Simulation summary

According to HSE06 hybrid DFT, Si-on-C substitution near the interface of a nitrided SiO2 layer on 4H-SiC(11-20) (3.8 Å into the 4H-SiC from interface 2, at a site bonded to 4 Si) (remark: one site in one model; one charge is only metastable; this method missed its lab check; includes rebonding) has an ε_vert(+2 → +1) − E_VBM of 4H-SiC of 1.25 eV, an E_relax after vertical transition (+2 → +1) of 1.29 eV and a total mass-weighted displacement, +2/+1 of 4.0 amu^½ Å.